Calculated properties

At the LAK on r2SCAN geometries level, Ga-doped 3C-SiC (F-43m) with 3.12% of the C sites substituted (1.5×10²¹ cm⁻³) (periodic array of neutral dopants, at the undoped r2SCAN lattice, no spin-orbit coupling) (remark: not checked against measurements; the valence band edge is ill-defined) shows a calculated mean energy of the majority-spin Ga p level in the gap (above the valence band edge) of 0.80 eV, a calculated bottom of the majority-spin Ga p level in the gap (above the valence band edge) of 0.48 eV, a calculated top of the majority-spin Ga p level in the gap (above the valence band edge) of 1.05 eV, a filling of the majority-spin Ga p level in the gap of 100 % and a share on Ga of the majority-spin Ga p level in the gap of 30 %. According to B2GP-PLYP-D3(BJ)//ωB97X-D3(BJ), the F⁻ + PtF2⁺ ion-pair channel of gas-phase PtF3 under electron impact (remark: not checked against measurements) has a thermochemical threshold energy at 0 K of 10.26 eV. According to r2SCAN with HSE06 band edges + a polaron self-interaction correction, a Nb_{Zn} center in B4 zinc oxide (remark: an unsure finite-size correction; such peaks were too low in GaN) has an emission peak if radiative (hole capture at charge +2) of 0.94 eV. At the r2SCAN+rVV10 level, the tetragonal (P42/nmc) phase of HfO2 doped with Sr on 3.12% of cation sites, with 1.56% of the O sites vacant for charge compensation (clamped to the polar phase's (001) plane at -3% biaxial strain, in its own lowest orientation, one quasi-random Hf31SrO63 cell) (remark: this method missed its lab check; the tetragonal cell is distorted, and is tetragonal only on average) shows a mean static permittivity (at fixed strain) of 26.2, a static permittivity normal to the film (at fixed strain, with its fourfold axis along the film's normal) of 26.5, a lowest principal static permittivity (at fixed strain) of 22.5, a middle principal static permittivity (at fixed strain) of 26.9 and a highest principal static permittivity (at fixed strain) of 29.0. According to r²SCAN, TiN in Fm-3m (in hydrostatic tension) (remark: run without spin, though a magnetic state lies lower at the highest stress; past the first instability in r2SCAN) has a lowest phonon frequency (over a small supercell's wavevectors without the translations, negative if imaginary, at 6% mean linear strain) of -2.12 THz, a lowest phonon frequency (over a small supercell's wavevectors without the translations, negative if imaginary, at 8% mean linear strain) of -3.25 THz and a lowest phonon frequency (over a small supercell's wavevectors without the translations, negative if imaginary, at 14% mean linear strain) of -7.30 THz. According to r2SCAN+rVV10, HfCl4 adsorbed on a full inhibitor layer of N,N-dimethylaniline (bound by PhNMe2 → C8H10N* + ½ H2; 1.9 per nm²), less one molecule per cell, on clean (0001) facet of Ru (1.57 nm² cell) has a shortest distance from the molecule's Hf to the surface's Ru of 2.50 Å, a shortest distance from the molecule's Cl to the surface's Ru of 2.49 Å, a height of the precursor's Hf above the undisturbed layer's top heavy atom of -1.0 Å and a net Bader charge of the adsorbed molecule of -0.57 e. At the r²SCAN level, an O atom (neighbours In at 2.06 Å (which has 5 O), In at 2.06 Å (6 O), In at 2.14 Å (5 O), In at 2.64 Å (6 O)) in low-density a-InGaZnO4 model with ρ = 5.24 g·cm⁻³ (defect-free, quenched sample 3) (remark: not checked against measurements; a learned potential made the glass) shows an initial-state O 1s binding-energy shift (relative to its element's mean in the defect-free film) of -0.07 eV. According to HSE06-D3(BJ)//r2SCAN+rVV10, the reaction N-[C3H7Cl2Si]* + MoCl5 → N-MoCl4* + [C3H7Cl2Si]Cl at a full inhibitor layer of trichloro(propyl)silane (bound by Si(nPr)Cl3 + H* → SiC3H7Cl2* + HCl; 2.6 per nm²), less one molecule per cell, on amorphous Si3N4 with 4.3 NH2 and 4.3 NH per nm² (1.16 nm² cell) (remark: not checked against measurements; from a constrained structure, not a true saddle; its edge-sharing tetrahedra may be unusually reactive; one patch of a glass that a learned potential made; the slab has a lower form) has a transition-state energy (relative to the separated reactants) of 1.70 eV and an activation barrier (from the adsorbed state) of 2.69 eV. At the RPBE ΔSCF on r2SCAN+rVV10 geometries level, a surface Mo atom (bonded to O and 10 Mo, and to Cl of the adsorbate; 1.1 Å below the adsorbate-free surface's top heavy atom; one of 2 alike) beside reacted Si(nPr)Cl3 (split into C3H7Cl2Si (on O) and Cl (on Mo)) on Mo(110), with half a layer of O in threefold hollows (2×1) (coverage 0.89 per nm²) (remark: its lab check passed, but had no case like this; other products may be lower) shows a core-level Mo 3d5/2 binding energy (from the Fermi level, calibrated to one measured line) of 228.06 eV and a core-level Mo 3d5/2 binding-energy shift (relative to the substrate's own line) of 0.16 eV. According to B2GP-PLYP-D3(BJ)//ωB97X-D3(BJ), gas-phase AsI3 fragmenting into AsI2 and atomic iodine (remark: not checked against measurements) has a bond dissociation energy at 0 K of 1.89 eV. At the r2SCAN-D4//ωB97X-D3(BJ) level, the gas-phase dissociative ionization e⁻ + GaMe3(OH2) → GaMe2(OH2) + CH3⁺ + 2 e⁻ (remark: not checked against measurements) shows a thermochemical threshold energy at 0 K of 13.21 eV. According to ωB97M-V//ωB97X-D3(BJ), the gas-phase dissociation Cu(nacnac)(PH3)⁺ → Cu(nacnac) + PH3⁺ (nacnac: N,N'-dimethyl-2,4-pentanediiminato) (remark: not checked against measurements) has a dissociation energy at 0 K of 4.63 eV.